Simulation summary

formula	symmetry	case	functional	remark	result
molybdenum disilicide (MoSi2)	#139	freestanding (001) thin film (t = 0.78 nm), atomic layers: 6, termination: Si on Mo (both surfaces), as-cut outer layer spacing: 1.29 Å, adsorbate: H (ordered, top surface, 9.7 atoms/nm²), temperature: 300 K, current direction: [010], projection: atomic spheres	r2SCAN meta-GGA	-	relative contribution of atomic layer 6 from the top (silicon) to the ballistic conductance 9.4 %
gallium(III) nitride (GaN)	#186	[0001](10-10) slip, interplanar spacing 1.84 Å at the slip plane	LDA on r²SCAN geometries	not checked against measurements; a relaxation didn't converge; the crystal came apart on this path, so it's no barrier to slip	unstable stacking-fault energy, relaxed only along the normal 4534 mJ/m²
AlClF2* → AlClF* + F* on the Al-terminated RuAl(100) surface	-	-	harmonic transition-state theory on optB88-vdW//rev-vdW-DF2	the same calculation in rev-vdW-DF2 missed its lab check on barriers	log10 of the forward rate constant in s⁻¹ at 200 °C 1.6; log10 of the forward rate constant in s⁻¹ at 300 °C 3.6; log10 of the forward rate constant in s⁻¹ at 400 °C 5.0; lg(k_rev/s⁻¹) at 300 °C, site-normalised, unit coverages 8.6; log10 of the fraction of gas-phase collisions with the surface that lead to reaction at 300 °C 0.0
Si0.5Ge0.5(100)-(2×1) precovered with 1 ML Cl (one per dimer atom), after adsorptive uptake of 19.6 O/nm²	-	in-plane supercell area: 1.23 nm2	r²SCAN+rVV10	a rebuilt layer, which a real surface needn't reach; one random arrangement of the alloy	initial mean Bader charge of surface Si later bonded to 3 added O 0.44 e; ⟨q_Bader⟩ after modification, surface Si coordinated by 3 added O 2.94 e; mean Si–Ge back-bond length before modification, for back bonds that stay intact, surface Si bonded to 3 of the added O 2.392 Å; final mean length of surviving Si–Ge back bonds at surface Si coordinated by 3 added O 2.366 Å